Relaxed structures from a DFT study of the etch step *GeF + *O + HF(g) + HF(g) → *GeF-F + *O-H + HF(g) (HF splitting its H-F bond over GeF and O, with a second HF as the proton's relay) on fluorinated rutile GeO2(110), with 5.6 terminal F and 5.6 bridging F per nm²

They can include metastable forms, forms that only their symmetry keeps from distorting, and reference structures, such as a clean host or a free molecule. Many lattices were held, and may come from another functional. Learned potentials proposed many of the starting structures, and made any amorphous part.

A slab (26 F, 48 Ge, 2 H and 84 O atoms), relaxed in r2SCAN+rVV10 with the first 78 atoms held:
160
Lattice="10.6193 0 0 3.3333 10.0826 0 0 0 27.5" pbc="T T F"
F 0 0 6
F 2.326 1.68 6
F 4.652 3.361 6
F 6.977 5.041 6
F 9.302 6.722 6
F 11.627 8.402 6
F 6.473 0.841 6.663
F 8.798 2.521 6.663
F 11.123 4.201 6.662
F 2.83 5.882 6.662
F 5.155 7.562 6.662
F 7.481 9.243 6.663
Ge 0 0.001 7.717
Ge 2.326 1.681 7.717
Ge 4.651 3.361 7.717
Ge 6.977 5.042 7.717
Ge 9.302 6.722 7.717
Ge 11.627 8.403 7.717
O 8.725 0.173 7.83
O 4.22 1.508 7.831
O 11.05 1.853 7.83
O 6.546 3.189 7.831
O 2.756 3.534 7.83
O 8.871 4.869 7.831
O 5.082 5.214 7.83
O 11.196 6.55 7.83
O 7.407 6.895 7.83
O 2.903 8.23 7.83
O 9.733 8.575 7.83
O 5.228 9.91 7.83
Ge 5.31 0.001 7.934
Ge 7.635 1.681 7.933
Ge 9.961 3.361 7.933
Ge 1.667 5.042 7.933
Ge 3.992 6.722 7.933
Ge 6.318 8.403 7.933
O 6.473 0.841 9.081
O 8.798 2.521 9.081
O 11.123 4.201 9.081
O 2.829 5.882 9.081
O 5.155 7.562 9.081
O 7.48 9.243 9.081
O 0.001 0 9.687
O 2.326 1.681 9.687
O 4.651 3.361 9.687
O 6.977 5.041 9.687
O 9.302 6.722 9.687
O 11.628 8.402 9.687
Ge 1.163 0.84 10.883
Ge 3.489 2.521 10.883
Ge 5.814 4.201 10.883
Ge 8.139 5.882 10.883
Ge 10.465 7.562 10.883
Ge 12.79 9.243 10.883
O 8.341 0.704 10.957
Ge 6.473 0.84 11.008
O 4.604 0.977 10.957
O 10.666 2.385 10.957
Ge 8.798 2.521 11.009
O 6.93 2.657 10.957
O 2.373 4.065 10.957
Ge 11.123 4.201 11.009
O 9.255 4.338 10.958
O 4.698 5.745 10.957
Ge 2.83 5.882 11.008
O 11.58 6.018 10.957
O 7.023 7.426 10.957
Ge 5.155 7.562 11.008
O 3.287 7.699 10.958
O 9.349 9.106 10.957
Ge 7.481 9.243 11.008
O 5.612 9.379 10.957
O 0 0.001 12.112
O 2.326 1.681 12.112
O 4.651 3.361 12.112
O 6.976 5.042 12.112
O 9.302 6.722 12.112
O 11.627 8.403 12.112
O 2.836 5.867 12.837
O 6.485 0.829 12.889
O 8.817 2.518 12.891
O 11.145 4.201 12.908
O 5.149 7.541 12.919
O 7.481 9.224 12.893
O 4.205 1.528 14.027
Ge 2.335 1.666 13.996
O 6.536 3.215 14.032
Ge 4.656 3.357 13.995
O 8.854 4.909 14.032
Ge 6.984 5.033 13.985
O 11.161 6.597 14.027
Ge 9.307 6.721 13.978
O 2.871 8.278 14.023
Ge 11.634 8.395 13.985
O 5.197 9.926 14.027
Ge 3.334 10.078 13.98
O 8.752 0.14 14.075
Ge 7.648 1.687 14.113
O 11.084 1.811 14.074
Ge 9.985 3.378 14.124
O 2.794 3.471 14.061
Ge 1.714 5.061 14.147
O 5.128 5.165 14.055
Ge 3.949 6.685 14.13
O 7.431 6.855 14.073
Ge 6.301 8.387 14.125
O 9.755 8.543 14.076
Ge 8.638 10.081 14.113
O 6.469 0.849 15.318
O 8.818 2.541 15.319
O 11.14 4.255 15.348
O 2.821 5.907 15.269
O 7.455 9.24 15.325
O 5.097 7.543 15.374
O 2.361 1.579 15.914
O 4.705 3.314 15.912
O 7.022 5.012 15.922
O 9.335 6.679 15.927
O 11.647 8.384 15.943
O 3.381 10.009 15.936
Ge 5.895 4.115 17.044
Ge 10.398 7.615 17.038
O 8.376 0.693 17.136
Ge 1.189 0.813 17.096
Ge 3.478 2.524 17.054
Ge 8.18 5.838 17.097
O 9.348 9.087 17.135
Ge 12.77 9.313 17.056
O 4.573 1.005 17.198
O 10.733 2.325 17.159
O 6.967 2.666 17.181
O 2.437 3.933 17.194
O 9.328 4.371 17.209
O 7.053 7.358 17.171
O 5.563 9.345 17.235
Ge 6.467 0.853 17.265
Ge 8.864 2.539 17.283
Ge 11.285 4.137 17.278
O 4.859 5.642 17.286
Ge 5.174 7.505 17.269
Ge 7.459 9.233 17.282
O 11.532 6.181 17.489
O 3.152 7.769 17.554
H 4.285 5.439 18.074
F 4.743 3.329 18.331
F 10.595 0.071 18.366
F 2.321 1.567 18.371
F 7.096 4.976 18.35
F 9.238 6.782 18.359
F 11.523 8.546 18.368
Ge 12.799 6.676 18.645
F 6.508 0.802 18.986
F 8.857 2.487 19.006
F 11.239 4.237 19.024
F 5.152 7.471 19.038
F 7.497 9.195 19.008
F 3.247 5.439 19.166
F 12.346 7.184 20.192
H 5.588 6.217 20.303
F 5.636 5.334 20.59

A slab (26 F, 48 Ge, 2 H and 84 O atoms), relaxed in r2SCAN+rVV10 with the first 78 atoms held:
160
Lattice="10.6193 0 0 3.3333 10.0826 0 0 0 27.5" pbc="T T F"
F 0 0 6
F 2.326 1.68 6
F 4.652 3.361 6
F 6.977 5.041 6
F 9.302 6.722 6
F 11.627 8.402 6
F 6.473 0.841 6.663
F 8.798 2.521 6.663
F 11.123 4.201 6.662
F 2.83 5.882 6.662
F 5.155 7.562 6.662
F 7.481 9.243 6.663
Ge 0 0.001 7.717
Ge 2.326 1.681 7.717
Ge 4.651 3.361 7.717
Ge 6.977 5.042 7.717
Ge 9.302 6.722 7.717
Ge 11.627 8.403 7.717
O 8.725 0.173 7.83
O 4.22 1.508 7.831
O 11.05 1.853 7.83
O 6.546 3.189 7.831
O 2.756 3.534 7.83
O 8.871 4.869 7.831
O 5.082 5.214 7.83
O 11.196 6.55 7.83
O 7.407 6.895 7.83
O 2.903 8.23 7.83
O 9.733 8.575 7.83
O 5.228 9.91 7.83
Ge 5.31 0.001 7.934
Ge 7.635 1.681 7.933
Ge 9.961 3.361 7.933
Ge 1.667 5.042 7.933
Ge 3.992 6.722 7.933
Ge 6.318 8.403 7.933
O 6.473 0.841 9.081
O 8.798 2.521 9.081
O 11.123 4.201 9.081
O 2.829 5.882 9.081
O 5.155 7.562 9.081
O 7.48 9.243 9.081
O 0.001 0 9.687
O 2.326 1.681 9.687
O 4.651 3.361 9.687
O 6.977 5.041 9.687
O 9.302 6.722 9.687
O 11.628 8.402 9.687
Ge 1.163 0.84 10.883
Ge 3.489 2.521 10.883
Ge 5.814 4.201 10.883
Ge 8.139 5.882 10.883
Ge 10.465 7.562 10.883
Ge 12.79 9.243 10.883
O 8.341 0.704 10.957
Ge 6.473 0.84 11.008
O 4.604 0.977 10.957
O 10.666 2.385 10.957
Ge 8.798 2.521 11.009
O 6.93 2.657 10.957
O 2.373 4.065 10.957
Ge 11.123 4.201 11.009
O 9.255 4.338 10.958
O 4.698 5.745 10.957
Ge 2.83 5.882 11.008
O 11.58 6.018 10.957
O 7.023 7.426 10.957
Ge 5.155 7.562 11.008
O 3.287 7.699 10.958
O 9.349 9.106 10.957
Ge 7.481 9.243 11.008
O 5.612 9.379 10.957
O 0 0.001 12.112
O 2.326 1.681 12.112
O 4.651 3.361 12.112
O 6.976 5.042 12.112
O 9.302 6.722 12.112
O 11.627 8.403 12.112
O 6.475 0.838 12.888
O 8.799 2.517 12.888
O 11.126 4.197 12.886
O 2.834 5.879 12.887
O 5.159 7.559 12.888
O 7.483 9.24 12.888
O 8.754 0.135 14.044
O 4.196 1.541 14.04
Ge 2.328 1.677 13.991
O 11.078 1.815 14.045
O 6.523 3.222 14.04
Ge 4.654 3.358 13.99
O 2.784 3.495 14.044
O 8.849 4.901 14.038
Ge 6.98 5.039 13.991
O 5.111 5.176 14.045
O 11.175 6.582 14.038
Ge 9.306 6.719 13.989
O 7.436 6.856 14.046
O 2.88 8.262 14.039
Ge 11.631 8.4 13.994
O 9.762 8.536 14.045
O 5.204 9.943 14.04
Ge 3.336 10.079 13.995
Ge 7.638 1.677 14.12
Ge 9.962 3.356 14.114
Ge 1.671 5.039 14.111
Ge 3.998 6.721 14.117
Ge 6.321 8.4 14.12
Ge 8.646 10.079 14.118
O 6.476 0.838 15.317
O 8.803 2.519 15.319
O 11.124 4.201 15.311
O 2.83 5.881 15.314
O 5.155 7.562 15.317
O 7.482 9.242 15.315
O 2.327 1.671 15.919
O 4.656 3.354 15.917
O 6.988 5.031 15.918
O 9.313 6.71 15.916
O 11.64 8.394 15.919
O 3.335 10.075 15.925
Ge 1.168 0.831 17.076
Ge 3.495 2.51 17.066
Ge 5.821 4.194 17.069
Ge 8.144 5.879 17.069
Ge 10.467 7.561 17.066
Ge 12.796 9.234 17.093
O 8.373 0.664 17.178
O 4.582 1.008 17.173
O 10.702 2.353 17.185
O 6.909 2.688 17.176
O 2.398 4.018 17.163
O 9.242 4.371 17.185
O 4.731 5.701 17.159
O 11.562 6.045 17.189
O 7.057 7.385 17.161
O 3.264 7.722 17.193
O 9.374 9.066 17.165
O 5.59 9.407 17.178
Ge 6.478 0.833 17.29
Ge 8.802 2.514 17.291
Ge 11.13 4.196 17.265
Ge 2.843 5.872 17.273
Ge 5.163 7.556 17.295
Ge 7.485 9.237 17.288
F 0.012 0.008 18.344
F 2.333 1.677 18.344
F 4.651 3.358 18.339
F 6.982 5.037 18.341
F 9.3 6.717 18.337
F 11.599 8.402 18.328
F 6.474 0.839 19.009
F 8.81 2.528 19.013
F 11.152 4.215 19.02
F 2.86 5.807 19
F 5.187 7.525 19.01
F 7.484 9.238 19.008
H 11.406 5.618 20.037
F 11.263 6.458 20.433
F 13.177 8.342 20.38
H 12.608 7.608 20.487

A slab (26 F, 48 Ge, 2 H and 84 O atoms), relaxed in r2SCAN+rVV10 with the first 78 atoms held:
160
Lattice="10.6193 0 0 3.3333 10.0826 0 0 0 27.5" pbc="T T F"
F 0 0 6
F 2.326 1.68 6
F 4.652 3.361 6
F 6.977 5.041 6
F 9.302 6.722 6
F 11.627 8.402 6
F 6.473 0.841 6.663
F 8.798 2.521 6.663
F 11.123 4.201 6.662
F 2.83 5.882 6.662
F 5.155 7.562 6.662
F 7.481 9.243 6.663
Ge 0 0.001 7.717
Ge 2.326 1.681 7.717
Ge 4.651 3.361 7.717
Ge 6.977 5.042 7.717
Ge 9.302 6.722 7.717
Ge 11.627 8.403 7.717
O 8.725 0.173 7.83
O 4.22 1.508 7.831
O 11.05 1.853 7.83
O 6.546 3.189 7.831
O 2.756 3.534 7.83
O 8.871 4.869 7.831
O 5.082 5.214 7.83
O 11.196 6.55 7.83
O 7.407 6.895 7.83
O 2.903 8.23 7.83
O 9.733 8.575 7.83
O 5.228 9.91 7.83
Ge 5.31 0.001 7.934
Ge 7.635 1.681 7.933
Ge 9.961 3.361 7.933
Ge 1.667 5.042 7.933
Ge 3.992 6.722 7.933
Ge 6.318 8.403 7.933
O 6.473 0.841 9.081
O 8.798 2.521 9.081
O 11.123 4.201 9.081
O 2.829 5.882 9.081
O 5.155 7.562 9.081
O 7.48 9.243 9.081
O 0.001 0 9.687
O 2.326 1.681 9.687
O 4.651 3.361 9.687
O 6.977 5.041 9.687
O 9.302 6.722 9.687
O 11.628 8.402 9.687
Ge 1.163 0.84 10.883
Ge 3.489 2.521 10.883
Ge 5.814 4.201 10.883
Ge 8.139 5.882 10.883
Ge 10.465 7.562 10.883
Ge 12.79 9.243 10.883
O 8.341 0.704 10.957
Ge 6.473 0.84 11.008
O 4.604 0.977 10.957
O 10.666 2.385 10.957
Ge 8.798 2.521 11.009
O 6.93 2.657 10.957
O 2.373 4.065 10.957
Ge 11.123 4.201 11.009
O 9.255 4.338 10.958
O 4.698 5.745 10.957
Ge 2.83 5.882 11.008
O 11.58 6.018 10.957
O 7.023 7.426 10.957
Ge 5.155 7.562 11.008
O 3.287 7.699 10.958
O 9.349 9.106 10.957
Ge 7.481 9.243 11.008
O 5.612 9.379 10.957
O 0 0.001 12.112
O 2.326 1.681 12.112
O 4.651 3.361 12.112
O 6.976 5.042 12.112
O 9.302 6.722 12.112
O 11.627 8.403 12.112
O 6.473 0.84 12.888
O 8.797 2.521 12.887
O 11.122 4.202 12.887
O 2.83 5.884 12.888
O 5.155 7.563 12.888
O 7.481 9.242 12.888
Ge 0.001 0.001 13.991
O 8.751 0.138 14.042
O 4.194 1.544 14.04
Ge 2.327 1.682 13.994
O 11.076 1.819 14.041
O 6.519 3.225 14.044
Ge 4.649 3.361 13.994
O 2.781 3.5 14.038
O 8.846 4.905 14.042
Ge 6.976 5.042 13.99
O 5.107 5.179 14.042
O 11.171 6.585 14.042
Ge 9.301 6.723 13.99
O 7.433 6.859 14.042
O 2.877 8.266 14.043
Ge 11.627 8.403 13.99
O 9.759 8.539 14.042
O 5.202 9.947 14.044
Ge 5.309 0.001 14.118
Ge 7.634 1.681 14.119
Ge 9.959 3.36 14.113
Ge 1.669 5.043 14.112
Ge 3.994 6.723 14.118
Ge 6.318 8.403 14.118
O 6.472 0.841 15.317
O 8.801 2.521 15.315
O 11.125 4.201 15.312
O 2.828 5.88 15.317
O 5.155 7.562 15.316
O 7.481 9.244 15.316
O 10.619 0.006 15.919
O 2.327 1.689 15.921
O 4.641 3.363 15.919
O 6.976 5.042 15.918
O 9.302 6.721 15.918
O 11.629 8.402 15.919
Ge 1.167 0.841 17.069
Ge 3.49 2.52 17.093
Ge 5.812 4.2 17.067
Ge 8.136 5.884 17.069
Ge 10.462 7.567 17.067
Ge 12.791 9.245 17.071
O 8.369 0.669 17.173
O 4.578 1.014 17.177
O 10.694 2.359 17.183
O 6.908 2.693 17.166
O 2.391 4.029 17.196
O 9.233 4.378 17.174
O 4.72 5.713 17.176
O 11.551 6.052 17.175
O 7.05 7.39 17.171
O 3.258 7.736 17.174
O 9.375 9.072 17.17
O 5.586 9.412 17.167
Ge 6.472 0.842 17.289
Ge 8.796 2.521 17.285
Ge 11.121 4.204 17.262
Ge 2.832 5.885 17.284
Ge 5.156 7.564 17.287
Ge 7.48 9.244 17.289
F 0.001 0.003 18.341
F 2.313 1.664 18.337
F 4.673 3.37 18.331
F 6.98 5.043 18.339
F 9.303 6.724 18.343
F 11.625 8.4 18.342
F 6.482 0.839 19.008
F 8.801 2.53 19.008
F 11.091 4.225 19.015
F 2.804 5.886 19.011
F 5.152 7.563 19.007
F 7.482 9.235 19.008
F 3.314 2.894 20.508
H 11.792 4.624 20.489
H 2.766 3.519 20.951
F 1.592 4.597 21.328

A slab (26 F, 48 Ge, 2 H and 84 O atoms), relaxed in r2SCAN+rVV10 with the first 78 atoms held:
160
Lattice="10.6193 0 0 3.3333 10.0826 0 0 0 27.5" pbc="T T F"
F 0 0 6
F 2.326 1.68 6
F 4.652 3.361 6
F 6.977 5.041 6
F 9.302 6.722 6
F 11.627 8.402 6
F 6.473 0.841 6.663
F 8.798 2.521 6.663
F 11.123 4.201 6.662
F 2.83 5.882 6.662
F 5.155 7.562 6.662
F 7.481 9.243 6.663
Ge 0 0.001 7.717
Ge 2.326 1.681 7.717
Ge 4.651 3.361 7.717
Ge 6.977 5.042 7.717
Ge 9.302 6.722 7.717
Ge 11.627 8.403 7.717
O 8.725 0.173 7.83
O 4.22 1.508 7.831
O 11.05 1.853 7.83
O 6.546 3.189 7.831
O 2.756 3.534 7.83
O 8.871 4.869 7.831
O 5.082 5.214 7.83
O 11.196 6.55 7.83
O 7.407 6.895 7.83
O 2.903 8.23 7.83
O 9.733 8.575 7.83
O 5.228 9.91 7.83
Ge 5.31 0.001 7.934
Ge 7.635 1.681 7.933
Ge 9.961 3.361 7.933
Ge 1.667 5.042 7.933
Ge 3.992 6.722 7.933
Ge 6.318 8.403 7.933
O 6.473 0.841 9.081
O 8.798 2.521 9.081
O 11.123 4.201 9.081
O 2.829 5.882 9.081
O 5.155 7.562 9.081
O 7.48 9.243 9.081
O 0.001 0 9.687
O 2.326 1.681 9.687
O 4.651 3.361 9.687
O 6.977 5.041 9.687
O 9.302 6.722 9.687
O 11.628 8.402 9.687
Ge 1.163 0.84 10.883
Ge 3.489 2.521 10.883
Ge 5.814 4.201 10.883
Ge 8.139 5.882 10.883
Ge 10.465 7.562 10.883
Ge 12.79 9.243 10.883
O 8.341 0.704 10.957
Ge 6.473 0.84 11.008
O 4.604 0.977 10.957
O 10.666 2.385 10.957
Ge 8.798 2.521 11.009
O 6.93 2.657 10.957
O 2.373 4.065 10.957
Ge 11.123 4.201 11.009
O 9.255 4.338 10.958
O 4.698 5.745 10.957
Ge 2.83 5.882 11.008
O 11.58 6.018 10.957
O 7.023 7.426 10.957
Ge 5.155 7.562 11.008
O 3.287 7.699 10.958
O 9.349 9.106 10.957
Ge 7.481 9.243 11.008
O 5.612 9.379 10.957
O 0 0.001 12.112
O 2.326 1.681 12.112
O 4.651 3.361 12.112
O 6.976 5.042 12.112
O 9.302 6.722 12.112
O 11.627 8.403 12.112
O 6.473 0.84 12.888
O 8.799 2.521 12.887
O 11.123 4.202 12.888
O 2.829 5.882 12.887
O 5.156 7.563 12.887
O 7.482 9.243 12.888
Ge 0.002 0 13.99
O 8.753 0.136 14.041
O 4.195 1.542 14.043
Ge 2.328 1.68 13.995
O 11.079 1.817 14.041
O 6.52 3.224 14.045
Ge 4.651 3.36 13.994
O 2.782 3.497 14.039
O 8.846 4.904 14.044
Ge 6.977 5.04 13.989
O 5.108 5.178 14.039
O 11.172 6.584 14.044
Ge 9.303 6.721 13.99
O 7.434 6.858 14.039
O 2.879 8.264 14.044
Ge 11.629 8.402 13.99
O 9.76 8.538 14.041
O 5.204 9.945 14.045
Ge 5.311 -0.001 14.119
Ge 7.637 1.68 14.117
Ge 9.962 3.359 14.118
Ge 1.667 5.039 14.116
Ge 3.994 6.72 14.112
Ge 6.321 8.402 14.115
O 6.474 0.837 15.316
O 8.803 2.517 15.314
O 11.129 4.197 15.317
O 2.834 5.879 15.314
O 5.159 7.558 15.313
O 7.481 9.239 15.32
O 0.004 0.004 15.919
O 2.329 1.684 15.926
O 4.643 3.365 15.92
O 6.97 5.05 15.915
O 9.296 6.729 15.918
O 11.629 8.405 15.917
Ge 1.165 0.844 17.075
Ge 3.488 2.524 17.094
Ge 5.818 4.197 17.065
Ge 8.141 5.879 17.069
Ge 10.465 7.564 17.068
Ge 12.791 9.248 17.067
O 8.369 0.669 17.174
O 4.578 1.012 17.177
O 10.692 2.351 17.18
O 6.909 2.691 17.156
O 2.401 4.036 17.194
O 9.227 4.374 17.157
O 4.722 5.713 17.189
O 11.555 6.057 17.159
O 7.043 7.387 17.188
O 3.267 7.74 17.165
O 9.376 9.071 17.178
O 5.583 9.405 17.187
Ge 6.474 0.843 17.288
Ge 8.799 2.523 17.286
Ge 11.122 4.202 17.292
Ge 2.824 5.886 17.273
Ge 5.155 7.561 17.27
Ge 7.483 9.243 17.291
F 2.319 1.668 18.344
F 4.684 3.359 18.33
F 6.984 5.039 18.337
F 9.306 6.721 18.34
F 11.635 8.4 18.34
F 3.333 10.081 18.344
F 6.476 0.847 19.007
F 8.787 2.533 19.006
F 11.093 4.234 19.008
F 2.809 5.948 19.002
F 5.134 7.539 19.022
F 7.477 9.232 19.012
H 4.821 6.133 20.081
F 3.099 3.409 20.409
H 3.669 4.141 20.53
F 4.986 5.313 20.506

A slab (25 F, 48 Ge, 1 H and 84 O atoms), relaxed in r2SCAN+rVV10 with the first 78 atoms held:
158
Lattice="10.6193 0 0 3.3333 10.0826 0 0 0 27.5" pbc="T T F"
F 0 0 6
F 2.326 1.68 6
F 4.652 3.361 6
F 6.977 5.041 6
F 9.302 6.722 6
F 11.627 8.402 6
F 6.473 0.841 6.663
F 8.798 2.521 6.663
F 11.123 4.201 6.662
F 2.83 5.882 6.662
F 5.155 7.562 6.662
F 7.481 9.243 6.663
Ge 0 0.001 7.717
Ge 2.326 1.681 7.717
Ge 4.651 3.361 7.717
Ge 6.977 5.042 7.717
Ge 9.302 6.722 7.717
Ge 11.627 8.403 7.717
O 8.725 0.173 7.83
O 4.22 1.508 7.831
O 11.05 1.853 7.83
O 6.546 3.189 7.831
O 2.756 3.534 7.83
O 8.871 4.869 7.831
O 5.082 5.214 7.83
O 11.196 6.55 7.83
O 7.407 6.895 7.83
O 2.903 8.23 7.83
O 9.733 8.575 7.83
O 5.228 9.91 7.83
Ge 5.31 0.001 7.934
Ge 7.635 1.681 7.933
Ge 9.961 3.361 7.933
Ge 1.667 5.042 7.933
Ge 3.992 6.722 7.933
Ge 6.318 8.403 7.933
O 6.473 0.841 9.081
O 8.798 2.521 9.081
O 11.123 4.201 9.081
O 2.829 5.882 9.081
O 5.155 7.562 9.081
O 7.48 9.243 9.081
O 0.001 0 9.687
O 2.326 1.681 9.687
O 4.651 3.361 9.687
O 6.977 5.041 9.687
O 9.302 6.722 9.687
O 11.628 8.402 9.687
Ge 1.163 0.84 10.883
Ge 3.489 2.521 10.883
Ge 5.814 4.201 10.883
Ge 8.139 5.882 10.883
Ge 10.465 7.562 10.883
Ge 12.79 9.243 10.883
O 8.341 0.704 10.957
Ge 6.473 0.84 11.008
O 4.604 0.977 10.957
O 10.666 2.385 10.957
Ge 8.798 2.521 11.009
O 6.93 2.657 10.957
O 2.373 4.065 10.957
Ge 11.123 4.201 11.009
O 9.255 4.338 10.958
O 4.698 5.745 10.957
Ge 2.83 5.882 11.008
O 11.58 6.018 10.957
O 7.023 7.426 10.957
Ge 5.155 7.562 11.008
O 3.287 7.699 10.958
O 9.349 9.106 10.957
Ge 7.481 9.243 11.008
O 5.612 9.379 10.957
O 0 0.001 12.112
O 2.326 1.681 12.112
O 4.651 3.361 12.112
O 6.976 5.042 12.112
O 9.302 6.722 12.112
O 11.627 8.403 12.112
O 6.485 0.824 12.887
O 8.812 2.508 12.889
O 11.128 4.179 12.884
O 2.838 5.87 12.877
O 5.174 7.552 12.884
O 7.488 9.226 12.889
O 4.197 1.531 14.012
Ge 2.329 1.662 14.001
O 6.532 3.218 14.012
Ge 4.664 3.343 13.995
O 8.864 4.905 14.012
Ge 6.994 5.033 14.002
O 11.189 6.579 14.022
Ge 9.315 6.715 13.992
O 2.877 8.246 14.023
Ge 11.633 8.394 13.996
O 5.196 9.929 14.012
Ge 3.337 10.068 13.992
O 8.758 0.128 14.069
Ge 7.64 1.682 14.116
O 11.077 1.809 14.071
Ge 9.965 3.358 14.131
O 2.785 3.488 14.055
Ge 1.663 5.017 14.081
O 5.117 5.173 14.056
Ge 4.017 6.718 14.083
O 7.442 6.856 14.071
Ge 6.318 8.4 14.131
O 9.766 8.53 14.069
Ge 8.642 10.079 14.117
O 6.465 0.853 15.309
O 8.799 2.54 15.316
O 11.126 4.255 15.322
O 2.813 5.903 15.28
O 5.104 7.578 15.323
O 7.463 9.248 15.316
O 2.358 1.577 15.907
O 4.688 3.312 15.893
O 7.067 4.98 15.907
O 9.375 6.667 15.934
O 11.656 8.364 15.943
O 3.365 9.997 15.935
H 3.189 5.373 16.032
O 8.362 0.7 17.126
Ge 1.19 0.789 17.088
O 10.72 2.317 17.14
Ge 3.478 2.525 17.057
O 2.425 3.963 17.088
Ge 5.816 4.215 17.059
O 4.782 5.666 17.091
Ge 8.182 5.841 17.087
O 7.074 7.355 17.141
Ge 10.423 7.607 17.084
O 9.348 9.087 17.127
Ge 12.762 9.298 17.085
O 4.563 0.997 17.188
O 6.925 2.705 17.188
O 9.329 4.369 17.227
O 5.561 9.321 17.228
Ge 6.451 0.873 17.277
Ge 8.829 2.541 17.29
Ge 11.265 4.131 17.295
Ge 5.179 7.408 17.298
Ge 7.454 9.221 17.291
O 11.576 6.155 17.525
O 3.16 7.747 17.526
F 4.69 3.31 18.318
F 10.59 0.064 18.366
F 2.318 1.605 18.351
F 7.055 5.026 18.352
F 9.254 6.771 18.366
F 11.503 8.577 18.358
Ge 2.34 6.561 18.644
F 6.495 0.812 18.997
F 8.845 2.487 19.013
F 11.27 4.151 19.035
F 5.16 7.411 19.038
F 7.5 9.191 19.013
F 3.262 5.285 19.234
F 12.47 7.242 20.116

A slab (25 F, 48 Ge, 1 H and 84 O atoms), relaxed in r2SCAN+rVV10 with the first 78 atoms held:
158
Lattice="10.6193 0 0 3.3333 10.0826 0 0 0 27.5" pbc="T T F"
F 0 0 6
F 2.326 1.68 6
F 4.652 3.361 6
F 6.977 5.041 6
F 9.302 6.722 6
F 11.627 8.402 6
F 6.473 0.841 6.663
F 8.798 2.521 6.663
F 11.123 4.201 6.662
F 2.83 5.882 6.662
F 5.155 7.562 6.662
F 7.481 9.243 6.663
Ge 0 0.001 7.717
Ge 2.326 1.681 7.717
Ge 4.651 3.361 7.717
Ge 6.977 5.042 7.717
Ge 9.302 6.722 7.717
Ge 11.627 8.403 7.717
O 8.725 0.173 7.83
O 4.22 1.508 7.831
O 11.05 1.853 7.83
O 6.546 3.189 7.831
O 2.756 3.534 7.83
O 8.871 4.869 7.831
O 5.082 5.214 7.83
O 11.196 6.55 7.83
O 7.407 6.895 7.83
O 2.903 8.23 7.83
O 9.733 8.575 7.83
O 5.228 9.91 7.83
Ge 5.31 0.001 7.934
Ge 7.635 1.681 7.933
Ge 9.961 3.361 7.933
Ge 1.667 5.042 7.933
Ge 3.992 6.722 7.933
Ge 6.318 8.403 7.933
O 6.473 0.841 9.081
O 8.798 2.521 9.081
O 11.123 4.201 9.081
O 2.829 5.882 9.081
O 5.155 7.562 9.081
O 7.48 9.243 9.081
O 0.001 0 9.687
O 2.326 1.681 9.687
O 4.651 3.361 9.687
O 6.977 5.041 9.687
O 9.302 6.722 9.687
O 11.628 8.402 9.687
Ge 1.163 0.84 10.883
Ge 3.489 2.521 10.883
Ge 5.814 4.201 10.883
Ge 8.139 5.882 10.883
Ge 10.465 7.562 10.883
Ge 12.79 9.243 10.883
O 8.341 0.704 10.957
Ge 6.473 0.84 11.008
O 4.604 0.977 10.957
O 10.666 2.385 10.957
Ge 8.798 2.521 11.009
O 6.93 2.657 10.957
O 2.373 4.065 10.957
Ge 11.123 4.201 11.009
O 9.255 4.338 10.958
O 4.698 5.745 10.957
Ge 2.83 5.882 11.008
O 11.58 6.018 10.957
O 7.023 7.426 10.957
Ge 5.155 7.562 11.008
O 3.287 7.699 10.958
O 9.349 9.106 10.957
Ge 7.481 9.243 11.008
O 5.612 9.379 10.957
O 0 0.001 12.112
O 2.326 1.681 12.112
O 4.651 3.361 12.112
O 6.976 5.042 12.112
O 9.302 6.722 12.112
O 11.627 8.403 12.112
O 2.838 5.866 12.837
O 6.486 0.828 12.889
O 8.818 2.517 12.891
O 11.146 4.199 12.909
O 5.151 7.539 12.918
O 7.481 9.222 12.893
O 4.205 1.526 14.024
Ge 2.335 1.663 13.995
O 6.537 3.213 14.031
Ge 4.656 3.355 13.992
O 8.856 4.907 14.03
Ge 6.987 5.032 13.984
O 11.162 6.595 14.026
Ge 9.309 6.719 13.98
O 2.871 8.277 14.023
Ge 11.634 8.393 13.985
O 5.198 9.925 14.026
Ge 3.335 10.076 13.98
O 8.753 0.139 14.075
Ge 7.649 1.685 14.113
O 11.084 1.809 14.074
Ge 9.986 3.375 14.125
O 2.794 3.47 14.062
Ge 1.715 5.059 14.146
O 5.13 5.163 14.059
Ge 3.951 6.683 14.132
O 7.433 6.854 14.075
Ge 6.302 8.386 14.126
O 9.756 8.541 14.076
Ge 8.639 10.079 14.112
O 6.471 0.848 15.317
O 8.819 2.54 15.32
O 11.14 4.254 15.35
O 2.819 5.906 15.268
O 7.456 9.24 15.324
O 5.098 7.546 15.373
O 2.361 1.577 15.913
O 4.707 3.301 15.907
O 7.033 5.005 15.922
O 9.341 6.672 15.93
O 11.645 8.381 15.943
O 3.38 10.008 15.936
Ge 5.895 4.111 17.029
Ge 10.401 7.61 17.043
O 8.378 0.689 17.138
Ge 1.191 0.808 17.096
Ge 3.477 2.519 17.05
Ge 8.18 5.837 17.103
O 9.35 9.085 17.134
Ge 12.771 9.308 17.056
O 4.575 1.004 17.2
O 10.734 2.323 17.16
O 6.969 2.664 17.183
O 2.441 3.93 17.193
O 9.325 4.369 17.222
O 4.852 5.631 17.241
O 7.061 7.356 17.163
O 5.567 9.344 17.233
Ge 6.469 0.849 17.263
Ge 8.866 2.536 17.284
Ge 11.287 4.136 17.28
Ge 5.182 7.499 17.273
Ge 7.461 9.231 17.282
O 11.537 6.174 17.496
O 3.146 7.769 17.548
H 4.267 5.431 18.019
F 4.749 3.332 18.329
F 10.597 0.069 18.366
F 2.322 1.566 18.37
F 7.073 4.978 18.358
F 9.241 6.779 18.365
F 11.52 8.54 18.372
Ge 12.814 6.672 18.645
F 6.509 0.802 18.986
F 8.856 2.483 19.009
F 11.246 4.224 19.027
F 5.145 7.426 19.015
F 7.5 9.195 19.007
F 3.266 5.431 19.157
F 12.357 7.167 20.195
